{"formula": "ZrCuAu", "sg": "I4mm", "xc": "r2SCAN", "density [g/cm³]": 11.39, "energy above competing phases [meV/atom]": 60, "cohesive energy [eV/atom]": 4.70, "states at Fermi level [per eV per atom]": 0.33}
{"formula": "SnNbS₂", "sg": "P3̄m1, No. 164", "case": "(0001)-oriented surface", "xc": "r2SCAN", "surface energy [J/m²]": 0.08}
{"formula": "ThTaN₃", "sg": "Pm3̄m, No. 221", "xc": "r2SCAN", "density [g/cm³]": 11.42, "energy above competing phases [meV/atom]": 227, "cohesive energy [eV/atom]": 7.14}
{"formula": "SrBe₂N₂", "sg": "I4/mcm, No. 140", "xc": "DD-r2SCANH with spin-orbit coupling", "computed band gap [eV]": 3.80}